Computed values

Within r2SCAN+rVV10, Ni2P2Se3S3 in #1 is found to have an average Bader volume of Ni of 11.1 Å^3, an average Bader volume of P of 12.9 Å^3, an average Bader volume of Se of 26.5 Å^3 and an average Bader volume of S of 24.3 Å^3.
Within r2SCAN+rVV10, Cs3Ag2SrBr9 in #164 is found to have an average Bader volume of Cs of 39.8 Å^3, an average Bader volume of Ag of 17.0 Å^3, an average Bader volume of Sr of 18.2 Å^3 and an average Bader volume of Br of 37.8 Å^3.
Within r2SCAN, Mg2CoRuP2 in Ibam is found to have an average Bader volume of Mg of 6.0 Å^3, an average Bader volume of Co of 12.1 Å^3, an average Bader volume of Ru of 17.3 Å^3 and an average Bader volume of P of 23.5 Å^3.
C24H18Cl2N2PdS2 in #2 was studied in r2SCAN+rVV10, where its average Bader volume of N equals 12.2 Å^3, its average Bader volume of H equals 6.4 Å^3, its average Bader volume of Pd equals 22.6 Å^3, its average Bader volume of C equals 10.6 Å^3, its average Bader volume of S equals 21.1 Å^3 and its average Bader volume of Cl equals 30.8 Å^3.
Within r2SCAN, La3MnAl3Ge2 in #189 is found to have an average Bader volume of La of 22.9 Å^3, an average Bader volume of Mn of 20.7 Å^3, an average Bader volume of Al of 19.2 Å^3 and an average Bader volume of Ge of 29.1 Å^3.
Within r2SCAN, SrMg2(AsO4)2 in #2 is found to have an average Bader volume of Sr of 17.4 Å^3, an average Bader volume of Mg of 4.8 Å^3, an average Bader volume of As of 7.6 Å^3 and an average Bader volume of O of 15.6 Å^3.
Within r2SCAN, Sc3ZrO in #8 is found to have an average Bader volume of Sc of 15.2 Å^3, an average Bader volume of Zr of 38.7 Å^3 and an average Bader volume of O of 11.8 Å^3.
Within r2SCAN, NdPdAs in P63/mmc is found to have an average Bader volume of Nd of 19.4 Å^3, an average Bader volume of Pd of 21.4 Å^3 and an average Bader volume of As of 23.6 Å^3.
Within r2SCAN, FeRu2Rh9 in #123 is found to have an average Bader volume of Fe of 10.1 Å^3, an average Bader volume of Ru of 13.4 Å^3 and an average Bader volume of Rh of 14.0 Å^3.
Within r2SCAN, CaPt2AlSn in #129 is found to have an average Bader volume of Ca of 14.0 Å^3, an average Bader volume of Pt of 29.3 Å^3, an average Bader volume of Al of 7.3 Å^3 and an average Bader volume of Sn of 21.3 Å^3.
C8H5F in #4 was studied in r2SCAN+rVV10, where its average Bader volume of C equals 12.1 Å^3, its average Bader volume of H equals 6.2 Å^3 and its average Bader volume of F equals 15.0 Å^3.
Within r2SCAN, CsMgAlF6 in #74 is found to have an average Bader volume of Cs of 35.1 Å^3, an average Bader volume of Mg of 4.4 Å^3, an average Bader volume of Al of 3.0 Å^3 and an average Bader volume of F of 14.1 Å^3.
CaLaCoO4 in #107 was studied in r2SCAN+U, where its average Bader volume of Ca equals 11.7 Å^3, its average Bader volume of La equals 17.3 Å^3, its average Bader volume of Co equals 6.9 Å^3 and its average Bader volume of O equals 12.2 Å^3.
YTaPd6 in P4/mmm was studied in r2SCAN, where its average Bader volume of Y equals 13.1 Å^3, its average Bader volume of Ta equals 13.1 Å^3 and its average Bader volume of Pd equals 17.1 Å^3.
C16H13BrN2O3 in #9 was studied in r2SCAN+rVV10, where its average Bader volume of C equals 10.2 Å^3, its average Bader volume of H equals 5.6 Å^3, its average Bader volume of O equals 16.3 Å^3, its average Bader volume of N equals 12.2 Å^3 and its average Bader volume of Br equals 36.2 Å^3.
C17H11N5O2 in #2 was studied in r2SCAN+rVV10, where its average Bader volume of C equals 9.9 Å^3, its average Bader volume of H equals 6.1 Å^3, its average Bader volume of O equals 16.6 Å^3 and its average Bader volume of N equals 12.4 Å^3.